Computed values

r2SCAN gives Lu$_{4}$SnC$_{2}$Bi (P$\bar{6}$m2) a density of states N(E) averaged over approximately E$_{F}$ ± 0.2 eV of 0.312 states/eV per atom, a Hill shear modulus of 56.29 GPa, a Young's modulus E in the Hill approximation of 140.2 GPa, a stiffness matrix element C11 of 168.3 GPa, a stiffness matrix element C12 of 51.51 GPa and a stiffness matrix element C13 of 53.00 GPa.
AM05 gives W$_{2}$IrRu (I4/mmm) (on the lattice of W2IrCo) a density of states N(E) averaged over approximately E$_{F}$ ± 0.2 eV of 0.715 states/eV per atom and an average band velocity magnitude at E$_{F}$ of 6.566 10⁵ m/s.
N12 predicts that Pd2PtCu (P4/mmm) has a density of states N(E) averaged over approximately E$_{F}$ ± 0.2 eV of 1.483 states/eV per atom, an average band velocity magnitude at E$_{F}$ of 2.512 10⁵ m/s, a Hill shear modulus of 58.23 GPa, a Young's modulus E in the Hill approximation of 158.4 GPa, a stiffness matrix element C11 of 301.1 GPa and a stiffness matrix element C12 of 110.4 GPa.
AM05 predicts that α-VIr (Cmmm) (+2.4% uniaxial strain along [010]) has a density of states N(E) averaged over approximately E$_{F}$ ± 0.2 eV of 0.735 states/eV per atom and an average band velocity magnitude at E$_{F}$ of 2.472 10⁵ m/s.